Relaxed structures from a DFT study of the reaction AsH2* + H* → AsH* + H2(g) (elimination from an adsorbed fragment; the group's H leaves with the other site's H, and its As atom bonds to that site) at two bonded surface atoms (In-AsH2 and P-H) on otherwise clean InP(110)

They can include metastable forms and reference structures, such as a clean host or a free molecule. Learned potentials proposed many of the starting structures, and made any amorphous part.

A slab (AsH13In30P30), relaxed in r2SCAN+rVV10 with the first 24 atoms held:
74
Lattice="12.4857 0 0 0 11.7716 0 0 0 25" pbc="T T F"
H 0 1.01 6
H 4.162 1.01 6
H 8.324 1.01 6
H 0 6.896 6
H 4.162 6.896 6
H 8.324 6.896 6
H 2.081 3.589 6.261
H 6.243 3.589 6.261
H 10.405 3.589 6.261
H 2.081 9.475 6.261
H 6.243 9.475 6.261
H 10.405 9.475 6.261
In 0 0 7.429
In 4.162 0 7.429
In 8.324 0 7.429
P 2.081 4.414 7.429
P 6.243 4.414 7.429
P 10.405 4.414 7.429
In 0 5.886 7.429
In 4.162 5.886 7.429
In 8.324 5.886 7.429
P 2.081 10.3 7.429
P 6.243 10.3 7.429
P 10.405 10.3 7.429
P 0.003 1.383 9.542
P 4.157 1.386 9.536
P 8.331 1.388 9.53
In 2.079 2.862 9.479
In 6.245 2.855 9.473
In 10.411 2.864 9.48
P 4.158 7.287 9.518
P 8.329 7.285 9.529
P 12.484 7.275 9.536
In 6.24 8.748 9.47
In 2.074 8.757 9.486
In 10.413 8.76 9.487
In 4.179 5.787 11.548
P 2.089 4.333 11.575
P 6.255 4.307 11.572
P 10.405 4.296 11.602
In 8.336 5.79 11.568
In 12.478 5.794 11.588
P 2.062 10.166 11.624
P 6.233 10.201 11.568
P 10.421 10.187 11.614
In 0.011 11.699 11.617
In 4.135 11.666 11.583
In 8.33 11.657 11.566
P 8.299 1.366 13.644
P 4.162 7.262 13.612
P 4.157 1.398 13.656
P 0.052 1.469 13.68
In 10.371 2.83 13.742
In 6.23 2.869 13.708
P 12.476 7.225 13.713
P 8.305 7.279 13.658
In 6.227 8.767 13.704
In 2.162 2.989 13.765
In 2.078 8.724 13.792
In 10.409 8.736 13.766
In 12.246 5.298 15.326
In 8.217 5.375 15.291
In 0.012 11.324 15.311
In 4.162 11.279 15.317
In 8.322 11.256 15.315
In 4.373 5.706 15.571
P 6.235 10.011 15.949
P 6.195 4.07 15.959
P 10.206 4.07 15.994
P 2.075 10.055 15.981
P 10.425 10.056 15.965
P 1.7 3.932 16.135
H 1.81 6.939 16.545
As 2.513 5.829 17.34
